Calculations on an In atom (bonded to 4 O at 2.04 to 2.11 Å) in low-density a-InGaZnO₄ (ρ = 5.53 g/cm³) (melt-quench model no. 6, without defects) with LAK on r2SCAN geometries (remark: such values missed their lab check, which had only other elements; a learned potential made the glass) yield a C_Q(¹¹⁵In) of -185 MHz.
With DFT (r2SCAN), we obtain for an In atom (bonded to 5 O at 2.05 to 2.28 Å) in In₂O₃ in the amorphous state (melt-quench model no. 2, without defects) (remark: such values missed their lab check, which had only other elements; a learned potential made the glass) a C_Q(¹¹⁵In) of -145 MHz and a η_Q of 0.65.
With LAK on r2SCAN geometries, we obtain for an In atom (bonded to 5 O at 2.05 to 2.13 Å) in amorphous InGaO_x (In/Ga = 2/1) (melt-quench model no. 2, without defects) (remark: such values missed their lab check, which had only other elements; a learned potential made the glass) a C_Q(¹¹⁵In) of 248 MHz.